formula & space group & system & functional & substitutional energy [eV] \\
\hline
2H-SiC & P63mc & P substituting for Si, under -0.75% of biaxial strain in the (0001) plane, 1 in 18 & DFT (PBEsol) & 2.2 \\
ScIn3N4 & Pm-3m & Zr substituting for Sc, 1 in 4 & SevenNet-0+D3(BJ) (machine-learned potential) & 1.4 \\